Calculated properties

TiGe3O8 [P-4m2] by PET-OMAD-S (machine-learned potential) (remark: doubtful: the cell and its end members may not have kept one structure) → energy relative to the composition-weighted average of TiO2 and GeO2 in their Fd-3m forms -27.21 meV per atom
TiGeO4 [F-43m] by DFT (LDA) (remark: doubtful: the cell and its end members may not have kept one structure) → energy relative to the composition-weighted average of TiO2 and GeO2 in their Fd-3m forms -52.72 meV per atom